Crystal & Symmetry & System & Theory & Remark & Result \\
\hline
Mg$_2$CuAs$_2$O$_8$ & P$\bar{1}$ & neutral O vacancy (V$_{O}$) (site 4 of 4), 26-atom simulation cell & SOGGA & - & cell spin magnetic moment 2 μB; largest on-site spin moment 0.598 μB \\
ordered CsCl$_{0.75}$Br$_{0.25}$ & I4/mmm & (1 0 0) slab, 10.5 Å thick film & PBEsol & - & calculated direct gap E$_g$,dir 4.422 eV \\
ordered MgSe$_{0.5}$Te$_{0.5}$ & I$\bar{4}$2d & (1 1 0) slab, 4.4 Å thick film & optB86b-vdW & - & electron affinity (EA) 3.32 eV \\
NbW$_2$ & P$\bar{3}$m1 & (0001) slab, 11.0 Å thick film & r2SCAN & - & average nearest-neighbor distance 2.648 Å; slab thickness between the outermost nuclei 9.840 Å; shortest nearest-neighbor distance 2.598 Å \\
ZnSiO$_3$ (zinc metasilicate) & Ibam & substitutional Nb impurity at the Zn site (Nb$_{Zn}$), 12.5% Nb doping & PBEsol & doubtful: the moment doesn't fit the electron count, so bands are partly filled on this k-mesh & calculated largest gap near E$_F$ 2.954 eV; calculated HOMO-LUMO gap 0.000 eV \\
TiCo2NiSi2 & Pmn21 & - & HSE06 & - & electronic density of states near the Fermi level (within about 0.4 eV) 0.437 states/eV per atom \\
Al$_4$NP$_3$ & R3m & - & r2SCAN & - & E$_{form}$ -0.70 eV atom⁻¹ \\
Zr2ZnSi & Amm2 & neutral Zr vacancy (next to 4 Si and 3 Zn), 28-atom cell & HSE06 & - & electronic density of states near the Fermi level (within about 0.4 eV) 0.510 states/eV per atom \\
Ba6Zn6Ge3SnSi2 & P-62m & - & BLYP & doubtful: it includes the strain energy of another functional's geometry & E$_{form}$ -0.58 eV atom⁻¹ \\
Ru$_2$CuAl$_6$ & C2/m & (1 0 0) slab, 8.4 Å thick film & PBEsol & - & surface energy σ 1.71 J m-2 \\
CrSnO$_2$ & R$\bar{3}$m & substitutional S impurity at the O site (S$_{O}$), 1/14 substitution & PBEsol & - & ΔE$_{sub}$ 2.80 eV \\
ordered Hf$_{0.5}$Ti$_{0.5}$GeO$_4$ & Pmmm & - & r2SCANh & - & calculated largest gap near E$_F$ 2.703 eV; calculated HOMO-LUMO gap 2.703 eV \\
Cs$_2$In$_2$As$_2$O & C2/m & substitutional Te impurity at the As site (Te$_{As}$), 1/8 substitution & r2SCAN & doubtful: the k-mesh, or the interpolation on it, may be too coarse & ΔE$_{sub}$ 0.10 eV \\
wurtzite aluminium nitride & P6$_3$mc & substitutional Na impurity at the Al site (Na$_{Al}$), 1/24 substitution & r2SCAN & - & ΔE$_{sub}$ 7.52 eV \\
Cs$_2$AgF$_5$ & P4/mmm & - & SevenNet-l3i5 (machine-learned potential) & doubtful: it relaxed to a cell whose proportions differ from the given one's by over 8% & bulk modulus B$_0$ 15 GPa \\
Ca$_4$Cu & P$\bar{4}$2$_1$c & - & SevenNet-l3i5 (machine-learned potential) & - & Hill-averaged shear modulus G$_H$ 8.48 GPa; aggregate Young's modulus Y (VRH) 22.39 GPa; stiffness matrix element C11 37.05 GPa; stiffness matrix element C12 12.96 GPa; stiffness matrix element C13 12.35 GPa; stiffness matrix element C33 38.19 GPa \\
MnAuZn$_2$ & I$\bar{4}$m2 & (1 0 0) slab, 6.0 Å thick film & HSE06 & - & E$_{vac}$ − E$_F$ 4.24 eV \\
MgZrPdAg & F$\bar{4}$3m & (1 1 0) slab, 9.3 Å thick film & HSE06 & - & electronic density of states near the Fermi level (within about 0.2 eV) 0.500 states/eV per atom \\
CsSnSb & P6$_3$mc & (11$\bar{2}$0) slab, 4.5 Å thick film & PBEsol & - & surface energy σ 0.28 J m-2 \\
MgPt3 & Pm-3m & - & HSE06 & - & electronic density of states near the Fermi level (within about 0.4 eV) 0.642 states/eV per atom; Hill-averaged shear modulus G$_H$ 92.02 GPa; aggregate Young's modulus Y (VRH) 240.0 GPa; stiffness matrix element C11 291.3 GPa; stiffness matrix element C12 160.7 GPa; stiffness matrix element C44 115.8 GPa \\
ordered Sr$_{0.5}$Ca$_{0.5}$SeS & Pnc2 & - & HSE06 & - & E$_{form}$ -1.45 eV atom⁻¹ \\
Cs$_2$K$_2$OsO$_4$ & C2/m & substitutional In impurity at the Os site (In$_{Os}$), 1/4 substitution & r2SCAN+D3(BJ)-ATM & - & calculated largest gap near E$_F$ 0.719 eV; calculated HOMO-LUMO gap 0.000 eV \\
La$_3$Y$_2$Au$_3$ & Immm & - & optPBE-vdW & doubtful: it includes the strain energy of another functional's geometry & E$_{form}$ -0.65 eV atom⁻¹ \\
In$_6$GaAs$_7$ & I$\bar{4}$m2 & neutral Li at an interstitial site (Li$_{i}$), 28-atom simulation cell, with respect to the elemental phases & HSE06 & doubtful: it includes the strain energy of another functional's geometry & energy of formation 0.13 eV \\